Simulation summary

According to DFT (PBEsol), a neutral yttrium-on-palladium antisite defect (Y_Pd) (4-fold site) in YPd6Ga4 [P-6m2, No. 187] (simulation box of 33 atoms) has a density of states within about 0.4 eV of the Fermi level of 0.404 states/eV per atom.
At the r2SCAN meta-GGA level, Ru substituting for Ge in ilmenite-type MgGeO3 [R-3] (1 in 8) shows a lattice constant a of 4.976 Å, a lattice constant c of 13.73 Å, a mean distance from the doped site to its 6 nearest neighbours of 1.992 Å and a change in volume per atom of 1.286 %.
According to HSE06 hybrid DFT, the (100) surface of Sr2HgAsSb [Cmc21] (6.9 Å film) has a surface energy of 0.60 J/m2.
According to DFT (PBEsol), a neutral oxygen interstitial defect (O_i) in Sr4Mg3 [P6/mmm, No. 191] (simulation box of 42 atoms) has a density of states within about 0.4 eV of the Fermi level of 1.030 states/eV per atom.
According to DFT (PBEsol), the (10-10) surface of CoPdSn2 [P-3m1] (6.8 Å film) has a mean distance to the nearest neighbour of 2.530 Å, a distance between the film's outermost nuclei of 5.154 Å and a shortest distance between two atoms of 2.477 Å.
According to DFT-LDA, Sn substituting for Bi in Pt2BiSe3 [R-3m] (1 in 4) has a density of states within about 0.4 eV of the Fermi level of 0.423 states/eV per atom.
At the DFT-LDA level, a neutral lanthanum interstitial (La_i) in La2Pt3AuAl4 [P-4m2, No. 115] (simulation box of 40 atoms) shows a density of states within about 0.4 eV of the Fermi level of 0.563 states/eV per atom.
According to r2SCAN+rVV10, a free-standing 2D crystal of CrGa2S4 [P-3m1, No. 164] (1L) (remark: doubtful) has an orbital moment of the most magnetic element of -0.019 μB.